Simulation summary

Task: estimate the r²SCAN result for WCu2O4 (No. 2).
Answer: maximum phonon frequency 932 cm^-1, highest LO phonon frequency at Γ 932 cm^-1, phonon band center 338 cm^-1, Debye characteristic temperature from the first moment of the phonon spectrum 647 K, widest phononic band gap 45 cm^-1 and ZPE 62.8 meV/atom